1. Mn3Fe2Si3 (P63/mcm), Bi substituting for Si, 16.7% Bi: HSE12 DOS within ~0.4 eV of EF 0.285 states/eV per atom, spin polarisation near the Fermi level -7.18 %, total spin moment per cell 33.91 Bohr magnetons, maximum local spin moment 4.187 Bohr magnetons
2. Sc4Co (I4/m), (101) surface, 11.9 Å film: DFT (PBEsol) specific surface energy 1.64 J/m²
3. rhombohedral Sc6AlN7 (R-3), neutral nitrogen vacancy (next to 1 Al and 5 Sc), 28-atom cell, from the pure elements: r2SCAN+D3(BJ)-ATM defect formation energy 3.94 eV
4. monoclinic GeSiCSn (Pm), neutral carbon vacancy (next to 1 Si), 32-atom cell, from the pure elements: PET-OMAD-S (machine-learned potential) defect formation energy -0.68 eV
5. monoclinic Nb3Ni5Sb5 (C2), neutral nickel on the niobium site (site 2 of 2), 26-atom cell: r2SCAN+rVV10 (remark: doubtful: the moment doesn't fit the electron count, so bands are partly filled on this k-mesh) total spin moment per cell 1.422 Bohr magnetons, maximum local spin moment 0.797 Bohr magnetons
6. tetragonal CdZn2STe2 (I-4m2): PET-OMAD-S (machine-learned potential) G_VRH 19.09 GPa, E_Hill 51.07 GPa, elastic stiffness coefficient c11 86.77 GPa, elastic stiffness coefficient c12 26.43 GPa, elastic stiffness coefficient c13 43.44 GPa, elastic stiffness coefficient c33 70.93 GPa
7. tetragonal Sr4Ag6AlGaSn8 (I-42m): DFT (PBEsol) (remark: doubtful) DOS within ~0.4 eV of EF 0.271 states/eV per atom
8. tetragonal Ti5IrGa2 (I4/mmm): r2SCAN meta-GGA DOS within ~0.4 eV of EF 0.776 states/eV per atom
9. triclinic CsP2H3O6 (P-1): HSE06 hybrid DFT theoretical maximum gap around the Fermi energy 7.087 eV, theoretical energy of the lowest unoccupied state relative to the highest occupied state 7.087 eV
10. orthorhombic Ca2IrRhGe4 (Amm2), zinc atom occupying a germanium lattice site (next to 1 Ge, 2 Ir and 1 Rh), 1 in 16: r2SCAN+SOC substitution energy 0.11 eV
11. ErMnO3 (Pnma), (001) surface, 5.2 Å film: PBEsol+SOC magnetic moment per atom 1.35 Bohr magnetons per atom
12. orthorhombic MgZn2S3 (Cmc2_1), neutral zinc vacancy, 48-atom cell: rVV10 (remark: doubtful: the moment doesn't fit the electron count, so bands are partly filled on this k-mesh) total spin moment per cell 1.634 Bohr magnetons, maximum local spin moment 0.194 Bohr magnetons
13. MoAl3Cu2 (Imm2): DFT (PBEsol) atomic volume 13.7 A^3/atom
14. orthorhombic Hf2TaCo4Ge2Si2 (Imm2): PET-OMat-S (machine-learned potential) formation energy from the elements -0.66 eV atom⁻¹
15. trigonal SrCuO6I(11-20) surface (P312), 5.1 Å film: PBEsol+DMFT largest lasting magnetic moment of any d shell in the paramagnetic regime 0.000 Bohr magnetons, instantaneous d-shell moment (maximum over sites) 0.782 Bohr magnetons
16. tetragonal Mg2SnSiN4 (I-42m): DSH theoretical maximum gap around the Fermi energy 3.369 eV, theoretical energy of the lowest unoccupied state relative to the highest occupied state 3.369 eV